* AgCu₃In₄Te₈ [P1]: r2SCAN+rVV10 conduction-band density-of-states effective mass 0.058 m₀, effective density of states in the conduction band at 300 K 3.5e+17 cm⁻³, spacing of the two lowest CBs 1.01 eV, hole eff. mass 0.52 m₀, effective hole mass for density of states calculations 1.3 m₀, N_v at 300 K 3.9e+19 cm⁻³
* CaSn₇ [Fm3̄m]: DFT (r2SCAN) shear elastic modulus 16.9 GPa, E-modulus 45.6 GPa, Poisson ratio (ν) 0.35, ρ_calc 6.69 g/cm^3, bulk modulus under hydrostatic loading 50.1 GPa, universal anisotropy index A^U 0.65
* Sr2ZrNbO6 [Fm-3m]: DFT (r2SCAN) ε′(633 nm) 1.3, imaginary part of the dielectric constant at a wavelength of 633 nm 0.16
* TaNi₁₄Zn [P4/mmm]: DFT (r2SCAN) spontaneous magnetization 0.47 T, DOS spin polarization at E_F -74 %